Simulation summary

PBEsol on HSE06 geometries run on Si2N2O [Cmc21], B on Si's site next to C on N's site, charge -1, spin 1/2, about C1 symmetry, nucleus: C with 1 B at 1.63 Å and 2 Si at 1.81 Å, part of the defect and with the most spin finished: carbon-13 contact hyperfine coupling = 52.2 MHz, dipolar ¹³C hyperfine coupling constant T (A∥ = a_iso + 2T) = 62.9 MHz, site spin magnetisation (Voronoi-cell integration) = 0.743 electrons